First-principles data

Ba₂Sr₂InGa₃Al₄ (space group I4mm)
functional: r2SCAN+D3(BJ)+SOC
remark: doubtful: it includes the strain energy of another functional's geometry
E_mix (ref. BaSrGa₂Al₂ and BaSrIn₂Al₂, both P4mm): 5.560 meV per atom